Computed values

V₄AuSnC₂ (space group P6̄m2, #187) / r²SCAN / electron occupation of the 5p subshell per tin atom 2.8 / electron occupation of the 2p subshell per carbon atom 3.3 / centre of gravity of the occupied C 2p states with respect to the Fermi energy -4.58 eV
TlAgMoO₅ (space group C2/c, #15) / HSE / theoretical band gap 2.36 eV
YPd2B2C (space group I4/mmm) / r²SCAN / average imaginary part of the interband relative permittivity (800–2500 nm) 15
Cs₂WBrF₆ (space group C2/m, #12) / r2SCAN+U / electron DOS effective mass 13 m_e / effective DOS Nc (T = 300 K) 1.1e+21 cm^-3 / energy separation to the next conduction band of the same spin 0.01 eV / opposite-spin CB edge relative to the overall CB minimum 0.48 eV / mh* 10 m_e / DOS effective mass m*_DOS (holes) 8.8 m_e
Ca2Zn7Ga (space group P-4m2) / r²SCAN / ωp 6.33 eV / root-mean-square Fermi velocity 8.32 ×10⁵ m/s / figure of merit ρ0λ 10.6 ×10⁻¹⁶ Ω m² / plasma frequency along the direction where it is lowest 5.44 eV / plasma frequency along the direction where it is highest 6.72 eV / product of resistivity and electron mean free path along the most favourable axis 9.15 ×10⁻¹⁶ Ω m²
SrLa5Sn3 (space group P63/mcm) / r²SCAN / ωp 2.26 eV / root-mean-square Fermi velocity 3.48 ×10⁵ m/s / figure of merit ρ0λ 35.5 ×10⁻¹⁶ Ω m² / plasma frequency along the direction where it is lowest 1.64 eV / plasma frequency along the direction where it is highest 3.15 eV / product of resistivity and electron mean free path along the most favourable axis 18.8 ×10⁻¹⁶ Ω m²
Hf₄AlBi₂ (space group I4/mcm, #140) / r²SCAN / E_f -0.30 eV atom⁻¹
AcBi2O4Br (space group P4/mmm) / r²SCAN / electron occupation of the 6s subshell per bismuth atom 1.7 / band center ε_6s − E_VBM of occupied Bi states -8.26 eV / electron occupation of the 6p subshell per bismuth atom 1.4 / band center ε_6p − E_VBM of occupied Bi states -3.13 eV / electron occupation of the 6d subshell per actinium atom 1.0 / band center ε_6d − E_VBM of occupied Ac states -2.51 eV